Calculated properties

Task: estimate the HSE result for near-interfacial V_O defect with one N atom added, a-Al2O3 on a-InGaZnO4 (at a depth of 5.1 Å in amorphous Al2O3 from interface 2) (remark: one site in one model; the defect moves or rebonds away from this site).
Answer: IAO-based partial atomic charge on N at total charge +3 -0.18 e